Computed values

At the r2SCAN+rVV10 level, KCaICl2 (Cmcm) shows a ratio of the larger to the smaller of the average electron and hole effective masses of 1.02.